formula	case	method	remark	result
AlN(10-10), with one OH on each top Al and one H on each top N	surface O atom (bonded to H and Al, and to Mo of the adsorbate; donating an H bond to O; level with the adsorbate-free surface's top heavy atom; one of 2 alike) beside intact adsorbed MoO2Cl2, coverage 1.08 per nm²	r2SCAN+rVV10	the surface is metastable, as it has a lower form	bond length O-H 0.98 Å; bond length O-Al 1.76 Å; bond length O-Mo (to the adsorbate) 2.32 Å; hydrogen-bond length from H to its acceptor (donated to O) 2.02 Å
OH-terminated m-ZrO2(-111) (4.5 bridging OH nm⁻²)	O atom (in C3H9NOZr; bonded to H and Zr, and to Zr of the surface) of the adsorbed product of the step (O)2Zr(NEtMe)2* + H2O → (O)2Zr(NEtMe)(OH)* + HNEtMe (earlier: Zr(NEtMe)4 binds at O-H and loses NEtMe as HNEtMe, then the grafted group loses NEtMe as HNEtMe to another O-H), surface coverage 0.75 nm⁻²	r2SCAN+rVV10	the product may have lower forms	bond length O-H 0.96 Å; bond length O-Zr 2.26 Å; bond length O-Zr (to the surface) 2.21 Å; height above the adsorbate-free surface's top heavy atom 0.9 Å